| Formula | Symmetry | System | Method | Result |
|---|---|---|---|---|
| ScHf3Zr | Cm | - | PET-OMAD-S (machine-learned potential) | K0 95 GPa |
| MgZn4Se3Te2 | R3m | -1% biaxial strain in the (0001) plane | PBEsol | mean atomic volume 25.1 A^3/atom |